{"compound": "the transition state of the gas-phase reaction Hf(CH3O)(MeCp)2(CH3) + cyclo[CH2SiH2CH2SiH2] → Hf(CH2SiH2CH2SiH2(cyclo[CHCHCHCHC(CH3)]))(CH3O)(MeCp)(CH3)", "system": "singlet path; second reactant: a molecular model of a carbosilane ring of two Si; surface modeled: a low-k organosilicate", "method": "ωB97X-D3(BJ)", "remark": "another of the model's groups binds in the highest saddle, which may lie too low", "Mayer bond order (MBO) of the additional C–Si bond linking the reactants": 0.23, "sum of Hirshfeld charges on the atoms of the first reactant [e]": 0.04}